Calculated properties

Li2FeGaO4 [P2/m] / r2SCAN+U / site-averaged Fe spin moment (incl. induced contributions): 5 Bohr magnetons
FePd₃Pt₄ [I4/mmm] / DFT (r2SCAN) / ρ × λ (worst axis): 15.4 ×10⁻¹⁶ Ω m² / degree of transport spin polarisation: 28 %